| formula | space group | system | functional | remark | result | expt. |
|---|---|---|---|---|---|---|
| Ag2TaW | Imm2, No. 44 | at 3 GPa | GGA-PBEsol | - | volume 17 Å³/atom | - |
| Si2CO6 | C2, No. 5 | - | GGA-PBEsol | - | lattice constant a 7.567 Å; lattice constant b 4.844 Å; lattice constant c 5.090 Å; density 2.923 g/cm³; mean distance to the nearest neighbour 1.488 Å; β of the conventional cell 91.15 ° | - |
| Cd3SnSe3Te | P3m1 | - | GGA-PBE | - | hole mass (harmonic mean over directions) 0.447 m_e | - |
| hexagonal GST147 | - | under biaxial strain of +1% in the (0001) plane | PBE0@PBE | doubtful: the step to a band edge, which was taken from another method's bands, may not hold here | computed smallest direct gap 0.672 eV | - |
| GaZnScO4 | R3m, No. 160 | - | r2SCAN+rVV10 | doubtful: it includes the strain energy of another functional's geometry | formation energy -2.7 eV/atom | - |
| Ti5W2HfC8 | C2/m, No. 12 | - | PET-OMat-S (machine-learned potential) | without LO-TO splitting | highest zone-center phonon frequency 731 cm-1 | - |
| calcite-type strontium carbonate | - | +3% [1-100] uniaxial strain | r²SCAN | - | energy relative to the unstrained cell 2.239 meV/atom; uniaxial stress, positive in tension 1.770 GPa | - |
| Y2MgO4 | I4/mmm, No. 139 | at 4 GPa | LDA | - | computed smallest direct gap 3.062 eV | - |
| Pt8Ge3Si | P-6m2 | - | r²SCAN | - | density of states within about 0.4 eV of the Fermi level 0.398 states/eV per atom | - |
| 4H-carborundum | - | under biaxial strain of +2.4% in the (0001) plane | GGA-PBE | - | lowest optical phonon at the zone centre (negative if imaginary) 190.4 cm⁻¹; mean electronic relative permittivity 7.229 | unstrained SiC (4H, P63mc): electronic permittivity = 6.78 (along c) |
| NbScLiS4 | P2/m, No. 10 | - | GGA-PBEsol | - | formation energy -1.4 eV/atom | - |
| Al2GaSb3 | I-4m2, No. 119 | -1% [001] uniaxial strain | GGA-PBE | - | volume 30 Å³/atom | - |
| Hg4Fe9Sm | I4/mcm, No. 140 | - | GGA-PBE | - | lattice constant a 8.647 Å; lattice constant c 12.25 Å | - |
| PtSnS4 | C2/m, No. 12 | under biaxial strain of +3% in the (001) plane | PBE+D3(BJ) | - | hole mass (harmonic mean over directions) 0.749 m_e; energy relative to the unstrained cell 11.75 meV/atom; mean in-plane stress, positive in tension 2.955 GPa | - |
| MoWN2 | Pmm2, No. 25 | under biaxial strain of +1% in the (010) plane | LDA | - | volume 10 Å³/atom | - |
| wurtzite gallium(III) antimonide | - | - | CHGNet 0.3.0 (machine-learned potential) | - | volume 30 Å³/atom | - |